Simulation summary

- neutral F atom interacting with a neutral Y atom in vacuum, lowest electronic state found, relative to the separate atoms: scalar-relativistic Hartree-Fock (remark: not checked against measurements) E_int at R = 0.45 Å 984.5 eV, E_int at R = 0.5 Å 736.8 eV, E_int at R = 0.6 Å 426.2 eV, E_int at R = 0.7 Å 245.2 eV, E_int at R = 0.8 Å 140.9 eV, E_int at R = 0.9 Å 82.64 eV
- neutral C atom interacting with a neutral Ti atom in vacuum, lowest electronic state found, relative to the separate atoms: scalar-relativistic LDA (remark: not checked against measurements) E_int at R = 0.1 Å 9684.1 eV, E_int at R = 0.125 Å 6794.5 eV, E_int at R = 0.15 Å 5005.9 eV, E_int at R = 0.2 Å 2944.2 eV, E_int at R = 0.25 Å 1843.0 eV, E_int at R = 0.3 Å 1213.0 eV